Simulation summary

Crystal, Symmetry, Functional, Remark, Effective mass of electrons [m0]
K2MgGeS4, I-42m, WC, doubtful, 0.87